Simulation summary

According to r2SCAN meta-GGA, Al2CuBa in Cmcm has a mean Bader charge (Ba) of 1.14 e, a mean Bader charge (Cu) of -2.07 e and a mean Bader charge (Al) of 0.47 e.
At the r2SCAN+rVV10 level, monoclinic EuI2 shows a mean Bader charge (Eu) of 1.48 e and a mean Bader charge (I) of -0.74 e.
According to r2SCAN meta-GGA, Ba2Pd3Zn in Pmm2 has a mean Bader charge (Ba) of 1.27 e, a mean Bader charge (Pd) of -0.83 e and a mean Bader charge (Zn) of -0.06 e.
According to r2SCAN+rVV10, Ba2Po3 in P-1 has a mean Bader charge (Ba) of 1.38 e and a mean Bader charge (Po) of -0.92 e.
According to r2SCAN meta-GGA, V2Ag2O7 in C2/c has a mean Bader charge (Ag) of 1.13 e, a mean Bader charge (V) of 2.26 e and a mean Bader charge (O) of -0.97 e.
At the r2SCAN meta-GGA level, Ru6WSc5 in Cmmm shows a mean Bader charge (Sc) of 1.50 e, a mean Bader charge (W) of 0.60 e and a mean Bader charge (Ru) of -1.35 e.
At the r2SCAN meta-GGA level, Ir2Mg3Ca4 in C2/m shows a mean Bader charge (Ca) of 1.20 e, a mean Bader charge (Mg) of 0.72 e and a mean Bader charge (Ir) of -3.48 e.
At the r2SCAN meta-GGA level, alpha-Si3N4 in P31c shows a mean Bader charge (Si) of 3.21 e and a mean Bader charge (N) of -2.40 e.
According to r2SCAN meta-GGA, Au3Pt2La in P6/mmm has a mean Bader charge (La) of 1.78 e, a mean Bader charge (Pt) of -0.49 e and a mean Bader charge (Au) of -0.27 e.
At the r2SCAN meta-GGA level, CuPt3Mg2Si4 in P-4m2 shows a mean Bader charge (Mg) of 1.66 e, a mean Bader charge (Pt) of -2.17 e, a mean Bader charge (Cu) of -0.06 e and a mean Bader charge (Si) of 0.81 e.
At the r2SCAN meta-GGA level, Al2Sc2Ge2C in I4/mmm shows a mean Bader charge (Sc) of 1.59 e, a mean Bader charge (Al) of 2.10 e, a mean Bader charge (Ge) of -2.14 e and a mean Bader charge (C) of -3.11 e.
According to r2SCAN+U, Ni3K4O6 in P1 has a mean Bader charge (K) of 0.84 e, a mean Bader charge (Ni) of 1.11 e and a mean Bader charge (O) of -1.11 e.